Computed values

Within r2SCAN+D4, (NHCl2)(Cl2) [P-1] is found to have a formation energy of 0.02 eV per atom. Within DFT-r2SCAN, Bi2 Cs1 F1 O5 [I4_1md] is found to have a formation energy of -1.29 eV per atom. Within DFT-r2SCAN, O11 Sb2 Te2 [C2/c] is found to have a formation energy of -1.15 eV per atom. Within DFT-r2SCAN, Ba3 C1 O5 [I4/mcm] is found to have a formation energy of -2.53 eV per atom. Be2 F5 Rb1 [R3] was studied in DFT-r2SCAN, where its formation energy equals -3.41 eV per atom. Na2ZnSiO4 [Pc] was studied in DFT-PBE, where its formation energy equals -2.13 eV per atom. Cl4 Ir1 O1 Tl1 [C2/m] was studied in vdW-DF3-opt2, where its formation energy equals -0.84 eV per atom. IrSnBi3Br2 [Cm] was studied in DFT-PBE, where its formation energy equals -0.34 eV per atom.